First-principles data

orthorhombic KAlO2 by HLE16 -> theoretical E_g (direct) 6.134 eV
CdGePBi in I212121 by r²SCAN -> E_form 0.06 eV/atom
ZnCdMnNbO6 in P1, spins ferromagnetic by r²SCAN -> net magnetization 0.40 μB/atom
WSeTe in P3m1 by rev-vdW-DF2 -> volumetric mass density 9.357 g/cc, mean nearest-neighbour distance 2.645 Å, lattice parameter along the a axis 3.410 Å, unit-cell parameter c 20.64 Å, average distance from the W site to its 6 nearest neighbors 2.657 Å